With r2SCAN, we obtain for an O atom (bonded to 2 In, 1 Ga and 1 Zn at 1.85 to 2.24 Å) in amorphous InGaZnO4 of low density (5.53 g/cm³) (defect-free, quenched sample 7) (remark: such values missed their lab check; a learned potential made the glass) a C_Q (e²qQ/h) of ¹⁷O of 3.46 MHz and a η (EFG) of 0.68.
With ωB97M-V//r²SCAN+rVV10, we obtain for tetrakis(dimethylamido)hafnium adsorbed on a full inhibitor layer of (3-aminopropyl)triethoxysilane (bound by APTES + H* → SiC7H18NO2* + C2H6O; 1.4 per nm²) on amorphous SiO2 with 4.1 OH per nm² (1.45 nm² cell) (remark: not checked against measurements; one patch of a glass that a learned potential made; the slab has a lower form) a non-dissociative adsorption energy (negative if bound) of -0.86 eV.